Computed values

r2SCAN-D4//ωB97X-D3(BJ) gives the gas-phase ion-pair formation e⁻ + YCl3(NHMe2) → YCl3⁻ + HNMe2⁺ + e⁻ (remark: not checked against measurements) a reaction threshold energy from thermochemistry at 0 K of 8.02 eV.

GGA-PBEsol predicts that randomly distributed H interstitials in RhAl (Pm3̄m, cubic) (6.1 per 100 lattice sites) has a typical H–H nearest-neighbor distance of 3.86 angstrom, a typical distance d(H–Al) to the closest Al atom of 2.11 angstrom, a typical distance d(H–Rh) to the closest Rh atom of 1.66 angstrom, a typical Al–Al nearest-neighbor distance of 2.94 angstrom, a typical distance d(Al–Rh) to the closest Rh atom of 2.53 angstrom and a typical Rh–Rh nearest-neighbor distance of 2.95 angstrom.

r2SCAN+rVV10 predicts that a supported Pd_2 cluster on hydroxylated α-Al₂O₃(0001) at a bridging-OH density of 15.3 nm⁻² (lowest form found, unreacted with the surface) (remark: this method missed its lab check; this method wrongly makes the bulk metal magnetic) has an energy per atom relative to the bulk metal of 2.90 eV.

DLPNO-CCSD(T)/CBS//B3LYP-D4 plus ωB97M-V/SMD solvation predicts that acid hydrolysis of the Si–C bond in the low-k organosilicate cluster model Si(OSiH₃)(OH)₂-CH₃ by aqueous H₃O⁺ (3 further explicit waters, etchant at 1 mol/L, dissociative path) (remark: this method missed its lab check; no saddle was found, so a constrained structure stands in for it; in ωB97M-V/SMD it lies below a neighboring minimum, so is no barrier from that side; probably too high, as the hydronium must stay beside the bond) has a free energy of the Si–O bond-forming/H-transfer transition state TS2 at 25 °C relative to the reactants at infinite separation of 160.3 kJ/mol.

r2SCAN+rVV10 predicts that adsorbed HfCl₄ on clean InAs(110) (coverage 0.64 per nm², intact) has a net Bader charge of the adsorbate of -0.27 e and an adsorption-induced vacuum level shift of 0.47 eV.

HSE06 on r2SCAN geometries gives an O atom (neighbours Ga at 1.86 Å (which has 4 O), In at 2.22 Å (4 O), In at 2.25 Å (6 O); 2.78 Å from the defect) at an O vacancy (charge +1; the missing O was bonded to 2 In and 2 Zn; nearest metals In at 2.1 Å, Zn at 2.4 Å, In at 2.4 Å, Zn at 2.8 Å and Zn at 3.8 Å) in InGaZnO₄ in the amorphous state (remark: not checked against measurements; a learned potential made the glass; it may ionize in a larger cell; this form is never the stable one in HSE06) an A_iso(¹⁷O) of -147 MHz, an oxygen-17 principal hyperfine parameter A of smallest magnitude of -138 MHz, an intermediate-magnitude ¹⁷O A-tensor principal component of -139 MHz and a ¹⁷O hyperfine tensor eigenvalue of greatest magnitude of -164 MHz.

DD-PBE0 on HSE06 geometries predicts that a substitutional Ga impurity at the Sn site (Ga_Sn) in rutile SnO₂ (charge 0, spin 1/2, about C2v symmetry) has a net spin magnetization summed over all Ga sites of -0.01 electrons, a net spin magnetization summed over all O sites of 1.02 electrons and a net spin magnetization summed over all Sn sites of -0.02 electrons.

transition-state theory with Eckart tunneling on r2SCAN-D4//ωB97X-D3(BJ) gives the gas-phase reaction MoO2Br2 + SiF(OH)(OSiH3)2 → MoO(OSiF(OSiH3)2)(OH)Br2 (second reactant: a molecular model of a silanol beside a fluoride; surface modeled: silica) (remark: not checked against measurements) a log10 k at 100 °C (high-pressure limit, k in cm³ molecule⁻¹ s⁻¹) of -24.5, a log10 k at 200 °C (high-pressure limit, k in cm³ molecule⁻¹ s⁻¹) of -23.2, a log10 k at 300 °C (high-pressure limit, k in cm³ molecule⁻¹ s⁻¹) of -22.2 and a log10 k at 400 °C (high-pressure limit, k in cm³ molecule⁻¹ s⁻¹) of -21.5.